When the (001) surface of BaAgI3 (C2/m) (20.3 Å film) is calculated with PBEsol, the surface energy per unit area is 0.16 J/m^2.
When Cr1 Hf2 Si2(1 0 0) surface (P4/mbm) (16.0 Å thick) is calculated with LDA (remark: doubtful: it includes the strain energy of another functional's geometry), the surface energy per unit area is 2.91 J/m^2.
When Cr1 Ir1 Mn1 Si1(1 1 0) surface (F-43m) (4.1 Å thick) is calculated with PBEsol, the surface energy per unit area is 2.71 J/m^2.
We ran PBEsol on the (0001) surface of rhombohedral NdOF (R-3m) (6.5 Å film) and found that its surface energy per unit area is 0.95 J/m^2.